| Formula | Space group | Method | Result | experimental value |
|---|---|---|---|---|
| triclinic SrAu₆Al₃ intermetallic | P1, no. 1 | r²SCAN | permittivity at 633 nm (ε1) -11; permittivity at 633 nm (ε2) 19 | - |
| Cu2V2O7 | C2/m | r²SCAN | mean electron effective mass 2.90 electron masses | - |
| MgAu2Al | Fm-3m | r²SCAN | states at the Fermi level per eV per atom of its element (Au 5d) 0.064; states at the Fermi level per eV per atom of its element (Al 3p) 0.38 | - |
| tetragonal NH₆AsO₄ | I4̄2d, no. 122 | r²SCAN | formation energy -0.93 eV per atom | formation enthalpy -251.47 kcal/mol (298 K) |